Calculated properties

compound & space group & case & theory & result \\
\hline
orthorhombic silver indium sulfide & - & - & DFT (r2SCAN) & E$_{f}$ -0.57 eV atom⁻¹ \\
Fe3BO6 & Pnma & (101) surface & r2SCAN+U & ionisation energy 6.93 eV \\
ZnCrN$_{2}$ & Pna2$_{1}$ & - & DFT (r2SCAN) & calculated electronic band gap 0.00 eV \\
Rb$_{8}$C$_{2}$I$_{3}$Br$_{3}$ & R$\bar{3}$m & (0001)-oriented surface & DFT (r2SCAN) & ionisation energy 3.97 eV \\
Ba3MnGe4Sb2 & Cmcm & - & DFT (r2SCAN) & E$_{f}$ -0.63 eV atom⁻¹ \\
ThCu$_{5}$Sb$_{3}$ & Pm & - & r2SCAN+rVV10 & density 8.84 g/cc; decomposition energy ΔE$_{d}$ (compound minus competing phases) 41 meV per atom; atomization energy per atom 4.22 eV atom⁻¹; DOS at the Fermi level 0.30 per eV per atom \\
Bi4Te5 & C2/m & - & r2SCAN+rVV10 & calculated lowest direct bandgap 0.07 eV \\
Sr$_{4}$CoN$_{3}$ & C2/m & - & DFT (r2SCAN) & density 4.27 g/cc; decomposition energy ΔE$_{d}$ (compound minus competing phases) 34 meV per atom; atomization energy per atom 3.94 eV atom⁻¹; DOS at the Fermi level 0.17 per eV per atom \\